First-principles data

DFT (r2SCAN) gives an O atom (bonded to 4 Zn; 3.47 Å from the defect) at interstitial H (charge +1; as a hydroxyl; nearest metals Zn at 2.3 Å, Zn at 2.3 Å, Zn at 2.4 Å, Zn at 2.6 Å and Zn at 2.9 Å) in amorphous oxide of Ga and Zn in the atomic ratio 1:5 (remark: not checked against measurements; a learned potential made the glass; without the cell's charged background, about 0.2 eV higher per unit of positive charge; with the core hole its sign may differ) an initial-state O 1s binding-energy shift (relative to its element's mean in the defect-free film) of 0.10 eV and an initial-state O 1s binding-energy shift (relative to the same atom without the defect) of 0.07 eV.
ωB97M-V/C-PCM//B3LYP-D4 with no outer waters gives the aqueous complexation reaction [Ti(H2O)6]³⁺ + SO4²⁻ = [Ti(SO4)(H2O)5]⁺ + H2O (ligand, in any protonation state: sulfate) (remark: the same calculation in ωB97M-V/SMD missed its lab check) a log10 of the binding constant at 25 °C of 27.7.
hybrid DFT (HSE06) predicts that a Si atom (bonded to 3 O at 1.60 to 1.63 Å and 1 Si at 2.37 Å; 1.3 Å from the defect's centre; 4.0 Å into the amorphous SiO2 from the interface) at an O vacancy (charge 0; 4.6 Å into the amorphous SiO2 from the interface) in a stack of monoclinic HfO2(001) on amorphous SiO2 (remark: one small model of the interface) has an intrinsic-atomic-orbital (IAO) charge of Si (ground state) of 1.37 e.
RPBE predicts that a single antimony atom on the (110) face of rhodium (remark: the same calculation in r2SCAN+rVV10 missed its lab check on barriers) has a hopping diffusion barrier in the easiest direction of 0.526 eV, a hopping diffusion barrier in the second easiest direction of 1.254 eV and a barrier for exchange with a surface atom of 0.982 eV.
hybrid DFT (HSE06) predicts that a complex of a H interstitial defect and a Be atom occupying an Al lattice site in wurtzite aluminium nitride (P63mc, No. 186) (most favourable atomic arrangement for each defect charge) (remark: the pair may not be bound; not checked against measurements) has a transition level above valence band (0/-2) of 4.42 eV, a pressure coefficient of the transition level's height above the valence band (0/-2) of 2 meV/GPa and a pressure coefficient of the transition level's depth below the conduction band (0/-2) of 41 meV/GPa.
r2SCAN + harmonic transition-state theory predicts that an O vacancy near the HfO2/SiO2/Si0.5Ge0.5(001) interface (Si0.5Ge0.5 strained to Si) (0.3 Å into the Si0.5Ge0.5 from interface 1, the upper (001) face of Si0.5Ge0.5 against SiO2, total charge +1, reaction: Si-H-Si → Si-Si + H on a nearby anion) (remark: one path at one site in one model; only H's modes are counted; no tunnelling; not checked against measurements) has a kinetic isotope effect on the forward rate, hydrogen over deuterium (at 125 °C) of 1.6 and a kinetic isotope effect on the forward rate, hydrogen over deuterium (at 400 °C) of 1.5.
binary-encounter-Bethe (BEB) theory on G0W0 levels//ωB97X-D3(BJ) gives gaseous C2F5CH2OH (name: 2,2,3,3,3-pentafluoro-1-propanol) (remark: not checked against measurements) a total electron-impact ionization cross section at 100 eV of 12.9 Å², a total electron-impact ionization cross section at 200 eV of 11.7 Å², a total electron-impact ionization cross section at 500 eV of 7.70 Å² and a total electron-impact ionization cross section at 1000 eV of 4.89 Å².
r2SCAN+rVV10 predicts that wurtzite GaN with 8.33% Mg and 8.33% Zr on the cation sublattice ((0001) thin film, in-plane biaxial strain -2%, one Ga40Mg4Zr4N48 quasirandom supercell, homogeneous ferroelectric switching along the path through the planar h-BN-like configuration) has a mean travel of the anions relative to the cations of 1.322 Å and an effective charge of an anion over its travel of -2.92 e.